Simulation summary

Compound  Symmetry  Case  Theory  Remark  Result
In2GeO  Fdd2  -  OFR2  doubtful: the average over energy may be far from the value at the Fermi level itself, and can even change the other way  density of states within about 0.4 eV of the Fermi level 0.143 states/eV per atom
InAsO₄  Cmcm  Pb incorporated on the In sublattice, substituted fraction x = 1/8  HSE12s  doubtful  calculated widest gap near the Fermi level 1.533 eV
HfPd₂In  P4/mmm  neutral Hf vacancy, supercell size: 32 atoms  r2SCAN+D3(BJ)-ATM+SOC  -  density of states within about 0.4 eV of the Fermi level 0.488 states/eV per atom
In3Al2PAs4  Imm2  (100) surface, 4.1 Å film  OFR2  -  calculated smallest direct gap 1.904 eV
Nb₃WMo₂  Cm  (010)-oriented surface, slab thickness = 6.4 Å  PET-OMat-S (machine-learned potential)  -  surface energy 2.9 J/m²
Ta₂CoNi₅Al₄  I4/mmm  -  MACE-MPA-0 (machine-learned potential)  -  volume 13 Å³ per atom
Ta₃W₄Mo  P4/mmm  Bi incorporated on the Ta sublattice (site 2 of 2), substituted fraction x = 1/12  PBEsol  -  density of states within about 0.4 eV of the Fermi level 0.575 states/eV per atom
NiS₂  -  Ir incorporated on the Ni sublattice in a sheet, substituted fraction x = 1/8  LDA  -  work function 5.5 eV
FeAl₃Si₂  I4cm  Mn incorporated on the Fe sublattice, substituted fraction x = 1/4  PBEsol  -  substitution energy 0.3 eV
TiPdSi  P-62m  -  LAK  doubtful: it includes the strain energy of another functional's geometry  formation energy -0.7 eV per atom
MoIr₂  Pnma  (100)-oriented surface, slab thickness = 4.8 Å  r2SCAN+SOC  -  density of states within about 0.2 eV of the Fermi level 1.026 states/eV per atom
Sc2Pd2Ag  P4/mbm  (100) surface, 7.3 Å film  r2SCAN+SOC  doubtful  density of states within about 0.2 eV of the Fermi level 0.895 states/eV per atom
WMo₂Se₆  Cm  -  MACE-MPA-0+D3(BJ) (machine-learned potential)  -  bulk modulus 59 GPa
V₅MoFe₂  I4/mmm  W incorporated on the Mo sublattice, substituted fraction x = 1/4  r²SCAN  -  lattice constant a 5.868 Å; lattice constant c 5.851 Å; mean distance from the doped site to its 8 nearest neighbours 2.547 Å; change in volume per atom 0.154 %
ZrIrGa₂  Cmcm  neutral interstitial B, supercell size: 32 atoms, reference: pure elements  PBEsol  doubtful  formation energy 1.4 eV
Ru₃PtGeSi₃  P4mm  (110)-oriented surface, slab thickness = 6.3 Å  HSE06  -  work function 5.0 eV
Ta₅Nb₆Pd  Immm  neutral Nb vacancy (next to 1 Pd and 7 Ta), supercell size: 24 atoms, reference: pure elements  HSE06  doubtful: it includes the strain energy of another functional's geometry  formation energy 3.7 eV
ordered W₀.₂Mo₀.₈Rh  P4/mmm  Hf incorporated on the Mo sublattice (site 2 of 2), 25% Hf-doped  PBEsol  -  density of states within about 0.4 eV of the Fermi level 0.689 states/eV per atom
CuC₄N₂H₄Cl₂  C2/m  atomically thin sheet, 3 layers thick  r2SCAN+D3(BJ)  -  magnetic moment 0.1 μB per atom
Ta₄Al₃  P6/mmm  vanadium incorporated on the Ta sublattice (8-fold site), substituted fraction x = 1/16  r²SCAN  -  substitution energy 0.0 eV
Ca₅LaN₄  C2/m  -  r2SCAN+SOC  -  volume 21 Å³ per atom
Mg₂Hg₄MnZnTe₈  I-42m  -  LDA  -  largest spin moment on one atom 4.400 μB
Au₃Ag₂In₂  C2/m  (100)-oriented surface, slab thickness = 11.8 Å  r²SCAN  -  density of states within about 0.2 eV of the Fermi level 0.264 states/eV per atom
Ni₂Si  P4/nmm  (100)-oriented surface, slab thickness = 15.3 Å  MACE-MPA-0 (machine-learned potential)  -  surface energy 1.8 J/m²
IrPd₅  P-6m2  -  PBEsol  -  lowest optical phonon at the zone centre (negative if imaginary) 35.78 cm⁻¹
SrTl₂SnCl₆  R3  Se incorporated on the Cl sublattice (site 2 of 2), substituted fraction x = 1/18  PBEsol  -  net spin moment of the cell 1 μB; largest spin moment on one atom 0.237 μB
HfNi2Si2  I4/mmm  Mn substituting for Ni, 1 in 10  PET-OMat-S (machine-learned potential)  -  substitution energy 0.8 eV
Ir₂PdGa₃  P4/mmm  (101)-oriented surface, slab thickness = 5.6 Å  r²SCAN  -  density of states within about 0.2 eV of the Fermi level 0.412 states/eV per atom
HfTaC2  R-3m  W substituting for Ta, 1 in 7  rSCAN  -  density of states within about 0.4 eV of the Fermi level 0.268 states/eV per atom
Zr2CuAg3Si4  C222  -  optPBE-vdW  -  volume 17 Å³ per atom
FePd6Al  P4/mmm  Pb substituting for Al, 1 in 4  rMS-RPBEl  -  density of states within about 0.4 eV of the Fermi level 0.745 states/eV per atom; spin polarisation near the Fermi level -13.57 %; net spin moment of the cell 18.57 μB; largest spin moment on one atom 3.469 μB
VW2Si6  C222  (001) surface, 6.4 Å film  r²SCAN  -  mean distance to the nearest neighbour 2.496 Å; distance between the film's outermost nuclei 4.448 Å; shortest distance between two atoms 2.427 Å